DFT (LDA) predicts that sulfur on the oxygen site (S_O) in Rb2PdN2O4Cl2 [Cmce, orthorhombic] (substituted fraction x = 1/16) (remark: doubtful: it includes the strain energy of another functional's geometry) has a substitutional energy of 2.1 eV. vdW-DF2 gives germanium on the silicon site (Ge_Si) (next to 2 Fe and 7 Zr) in Zr3Fe2Si3 [Cmcm, orthorhombic] (substituted fraction x = 1/18) (remark: doubtful: it includes the strain energy of another functional's geometry) a substitutional energy of 0.2 eV. DFT-r2SCAN gives chlorine on the oxygen site (Cl_O) (site 1 of 2) in TaTi2O6 [P42/mnm, tetragonal] (substituted fraction x = 1/24) a substitutional energy of 4.0 eV. r2SCAN+D3(BJ)-ATM gives sulfur on the bromine site (S_Br) (site 1 of 3) in Rb2CuBr3 [Pnma, orthorhombic] (substituted fraction x = 1/24) (remark: doubtful: it includes the strain energy of another functional's geometry) a substitutional energy of 2.0 eV. DFT-r2SCAN gives Zn substituting for Mg in MgTiFe4 [F-43m] (1 in 4) (remark: doubtful) a substitutional energy of -0.1 eV. r2SCAN-L predicts that germanium on the indium site (Ge_In) in CrVO4-type indium orthophosphate [Cmcm, orthorhombic] (substituted fraction x = 1/6) (remark: doubtful: it includes the strain energy of another functional's geometry) has a substitutional energy of 2.8 eV. DFT-PBEsol gives Fe substituting for Pd in TiPdNi4 [F-43m] (1 in 4) a substitutional energy of 0.8 eV. DFT-HSE06 gives S substituting for F in Rb2ZrF6 [P-3m1] (1 in 18) a substitutional energy of 5.5 eV. r2SCAN+rVV10 gives vanadium on the cobalt site in Mn2CoGa [F-43m, cubic] (substituted fraction x = 1/8) (remark: doubtful) a substitutional energy of -0.2 eV. rev-vdW-DF2 gives tin on the germanium site (Sn_Ge) (5-fold site) in LaCoGe3 [I4mm, tetragonal] (substituted fraction x = 1/15) (remark: doubtful: it includes the strain energy of another functional's geometry) a substitutional energy of 0.6 eV. DFT-HSE06 predicts that zinc on the magnesium site (Zn_Mg) (next to 7 Ag, 4 Mg and 3 Pd) in Mg4Pd2Ag3 [P-3m1, trigonal] (substituted fraction x = 1/16) has a substitutional energy of 0.3 eV. DFT (LDA) predicts that Mg substituting for In (next to 2 As and 2 P) in In2Ga4P3As3 [P1] (1 in 4) (remark: doubtful: it includes the strain energy of another functional's geometry) has a substitutional energy of -0.1 eV. r2SCAN+rVV10 predicts that manganese on the magnesium site (Mn_Mg) in MgCu2Zn4 [I4/mmm, tetragonal] (substituted fraction x = 1/4) has a substitutional energy of 0.1 eV. DFT-HSE06 gives a niobium substitutional (Nb_Au) in face-centered cubic gold (substituted fraction x = 1/27) (remark: doubtful) a substitutional energy of 0.9 eV. PET-OMat-S (machine-learned potential) predicts that mercury on the zinc site (Hg_Zn) in Sr2PtZn [Amm2, orthorhombic] (substituted fraction x = 1/6) has a substitutional energy of -0.2 eV. DFT-HSE06 predicts that B substituting for Ge (site 2 of 2) in Ge2Si3C3 [Pm] (1 in 8) (remark: doubtful) has a substitutional energy of -0.7 eV. r2SCAN+SOC gives bismuth on the arsenic site (Bi_As) (9-fold site) in CaRh6As4 [P-6m2, hexagonal] (substituted fraction x = 1/12) (remark: doubtful: it includes the strain energy of another functional's geometry) a substitutional energy of 2.2 eV. DFT-r2SCAN predicts that nickel on the cobalt site (Ni_Co) (4-fold site) in FeCo6P4 [P-6m2, hexagonal] (substituted fraction x = 1/18) (remark: not the ground state; doubtful: the cells may be in different spin or electronic states, so their differences needn't come from the stated change) has a substitutional energy of 0.0 eV. DFT-PBEsol gives potassium on the silver site (K_Ag) in elpasolite caesium silver bismuth chloride (substituted fraction x = 1/4) (remark: doubtful) a substitutional energy of -2.8 eV. DFT (LDA) predicts that silver on the nickel site (Ag_Ni) in SrCuNiP2 [I-4m2, tetragonal] (substituted fraction x = 1/5) (remark: doubtful: it includes the strain energy of another functional's geometry) has a substitutional energy of 1.1 eV. MACE-MPA-0 (machine-learned potential) gives antimony on the tin site (Sb_Sn) in ScRuPtSn [I-4m2, tetragonal] (substituted fraction x = 1/8) a substitutional energy of 0.5 eV. DFT-r2SCAN gives Nb substituting for V in A15 V3Pd [Pm-3n] (1 in 24) a substitutional energy of 0.2 eV. MS1 gives zinc on the copper site (Zn_Cu) in hexagonal delafossite YCuO2 (substituted fraction x = 1/8) (remark: doubtful: it includes the strain energy of another functional's geometry) a substitutional energy of 1.0 eV. PET-MAD-S 1.6 (machine-learned potential) gives sulfur on the chlorine site (S_Cl) in a sheet of SbSeCl (substituted fraction x = 1/12) a substitutional energy of 0.9 eV. DFT-HSE06 gives cesium on the rubidium site (Cs_Rb) in RbCu2I3 [Pnma, orthorhombic] (substituted fraction x = 1/8) (remark: doubtful: it includes the strain energy of another functional's geometry) a substitutional energy of -0.2 eV. r2SCAN+D3(BJ) gives Cl substituting for S (next to 2 Hf and 1 V) in Hf2ZrVS8 [P2/m] (1 in 16) (remark: doubtful) a substitutional energy of -1.2 eV. DFT-PBEsol gives hafnium on the titanium site (Hf_Ti) in 1T-titanium disulphide (substituted fraction x = 1/9) (remark: doubtful: it includes the strain energy of another functional's geometry) a substitutional energy of -0.6 eV. PET-OMat-S (machine-learned potential) predicts that copper on the platinum site (Cu_Pt) (10-fold site) in Pt8Al2Si [P-1, triclinic] (substituted fraction x = 1/24) has a substitutional energy of 0.2 eV. r2SCAN+SOC predicts that Li substituting for Zn (14-fold site) in NbCu2Zn3 [P4/mmm] (1 in 12) (remark: doubtful: it includes the strain energy of another functional's geometry) has a substitutional energy of 0.1 eV. DFT (LDA) gives Cu substituting for Zn in SrAu2ZnSn [I-4m2] (1 in 5) (remark: doubtful: it includes the strain energy of another functional's geometry) a substitutional energy of 0.4 eV. DFT-HSE06 predicts that sulfur on the antimony site (S_Sb) (site 5 of 5) in In7P2Sb5 [P1, triclinic] (substituted fraction x = 1/10) (remark: doubtful: it includes the strain energy of another functional's geometry) has a substitutional energy of 0.0 eV. OFR2 predicts that zinc on the hafnium site (Zn_Hf) in hafnium trisulphide [P21/m, monoclinic] (substituted fraction x = 1/12) (remark: doubtful: it includes the strain energy of another functional's geometry) has a substitutional energy of 5.6 eV.